DFT results

formula  symmetry  functional  C12 [GPa]  C13 [GPa]  C33 [GPa]  C44 [GPa]  highest spin magnetic moment among all atomic sites [μ_B]  orbital magnetic moment of the most magnetic element [μ_B]
CoPt2Pd  P4/mmm, No. 123  PBEsol  131.7  191.6  335.6  116.6  1.957  0.052